Simulation summary

ZnGaInO4 (P2/m, No. 10), vacancy-gallium pair (V_In–Ga_Zn), Ga and Zn ordered in rows, charge -1, spin 1/2, on the In site with 6 O at a mean 2.19 Å, about Cs symmetry, nucleus: Ga with 5 O at 1.87 to 2.17 Å, 3.7 Å from the atom with the most spin, mean of 2 alike / DD-PBE0 on HSE06 geometries (remark: the isotropic part lacks core polarization) / isotropic hf interaction constant a of ⁶⁹Ga: -2.85 MHz / b(⁶⁹Ga) (axial hf term, A∥ = a + 2b): 0.38 MHz
CH3C(NH)NH2(a) → CH3C(N)NH2(a) + H(a) on the Co(0001) facet / RPBE//rev-vdW-DF2 (remark: not checked against measurements) / ΔE_rxn (species adsorbed separately): -0.80 eV
gas-phase reaction RuCp2 + SiF(OSiH3)3 → RuCpF + Si(OSiH3)3(cyclo[CHCHCHCHCH]), second reactant: a molecular model of a fluoride; surface modeled: silica / transition-state theory with Eckart tunneling on ωB97M-V//ωB97X-D3(BJ) (remark: not checked against measurements; in ωB97M-V at 300 °C it's limited by the products' separation, so only an upper bound) / log10 P_rxn (per collision, T = 100 °C, high-pressure limit): -49.7 / log10 P_rxn (per collision, T = 200 °C, high-pressure limit): -38.7 / log10 P_rxn (per collision, T = 300 °C, high-pressure limit): -31.6 / log10 P_rxn (per collision, T = 400 °C, high-pressure limit): -26.5
Pca21-phase HfO2 with yttrium on 6.25% of its cation sites, 1.56% of its O sites vacant to compensate and a further 3.12% vacant without compensation, fully relaxed (zero stress), one Hf30Y2O61 SQS realization, single ferroelectric domain, Voigt axes 1 ∥ long lattice vector and 3 ∥ P counted from fluorite / HSE06 (remark: not checked against measurements; an electronic state is unsure) / e33 piezoelectric coefficient: -1.31 C m⁻² / e31 piezoelectric coefficient: -1.42 C m⁻² / e32 piezoelectric coefficient: -1.19 C m⁻² / e15 piezoelectric coefficient: -0.21 C m⁻² / e24 piezoelectric coefficient: 0.48 C m⁻²
β-Si3N4, rhodium dopant on a silicon site, total magnetization (μB): 1 for q = 0, 2 for q = -1 / HSE06 (remark: such values missed their lab check) / full width at half maximum of the emission band at 0 K for electron capture at charge 0: 0.53 eV / PL band width W(0 K) for hole capture by the -1 state: 0.49 eV
polar Pca2₁ Hf0.5Zr0.5O2 containing Pb on 9.38% of cation sites together with compensating O-site vacancies on 4.69% of O sites, 0 GPa, Zr15Hf14Pb3O61 quasirandom supercell, single configuration / PBEsol (remark: not checked against measurements) / average high-frequency dielectric constant ε_∞: 5.51
rock-salt MgO, vacancy on the magnesium sublattice, most stable geometry for each charge state / HSE06 (remark: not checked against measurements) / relaxation volume ΔV_rel of the -2 charge state, Fermi energy at the valence band edge: 4.7 Å³ / Ω_rel for q = -2 with E_F at the conduction-band minimum: -16.0 Å³ / dΔE_f/dε for (001) in-plane biaxial strain (positive in tension), q = -2, ε_F = 0 at the VBM: -66 meV/% / slope of defect formation energy vs. tensile strain, uniaxial stress along [110], charge -2, Fermi level at the valence band edge: -32 meV/%
AlH(CH3)Cl adsorbed on the (110) facet of Al3Ta with Al as the terminating layer / rev-vdW-DF2 (remark: this method missed its lab check) / adsorbate binding energy (negative = attractive): -2.00 eV / ΔE_form (ref. Al(s), CH4(g), HCl(g), H2(g)): -2.03 eV
zinc-blende CdTe (F-43m, No. 216), hydrogen diffusing interstitially, path: the lowest for long-range travel, charge +1 / PBEsol (remark: not checked against measurements) / migration energy barrier: 0.40 eV / migration volume (positive if pressure raises the barrier): -10.8 Å³ / strain derivative of the migration barrier for biaxial strain in the (001) plane (tensile positive), minimum over orientations: 2 meV/% / highest slope of migration energy vs. tensile biaxial strain in the (001) plane among hop orientations: 49 meV/% / min. dE_m/dε over orientations (uniaxial stress ∥ [110], tensile ε > 0): 1 meV/% / largest (most positive) strain coefficient of the migration energy among orientations, under uniaxial tension along [110]: 49 meV/%
a-In-Ga-O (cation ratio In:Ga = 2:1), In atom (bonded to 5 O and 1 H; to 6 O without the defect; 1.97 Å from the defect) at an O vacancy holding one H (charge +1; as H on metal; the missing O was bonded to 2 In and 1 Ga; nearest metals In at 1.9 Å, In at 2.1 Å, Ga at 2.6 Å, Ga at 3.1 Å and Ga at 3.3 Å) / LAK on r2SCAN geometries (remark: such values missed their lab check, which had only other elements; a learned potential made the glass; the sign means little, as η is near 1) / C_Q (e²qQ/h) of ¹¹⁵In: -191 MHz
clean Si(001)-2x1, reaction PH3(g) → PH2* + H* (dissociative adsorption; PH2 goes to the Si atom and H to the Ga atom) at the two atoms of one dimer (bare Si and bare Ga), lateral cell area of 2.36 nm² / transition-state theory on rev-vdW-DF2//r2SCAN+rVV10 (remark: r2SCAN+rVV10 missed its lab check on barriers) / log rate (base 10, s⁻¹ per free site) with the gas at 1 Torr as the initial state, at 400 °C: 2.2 / log rate (base 10, s⁻¹ per free site) with the gas at 1 Torr as the initial state, at 600 °C: 2.3 / log rate (base 10, s⁻¹ per free site) with the gas at 1 Torr as the initial state, at 800 °C: 2.4 / log rate (base 10, s⁻¹ per free site) with the gas at 1 Torr as the initial state, at 1000 °C: 2.6
SiH(NMe2)3 adsorbed on bare α-Al2O3(0001), molecularly adsorbed at 0.73 per nm² / ωB97M-V//r2SCAN+rVV10 (remark: not checked against measurements) / electronic adsorption energy ΔE_ads, exothermic negative: -2.56 eV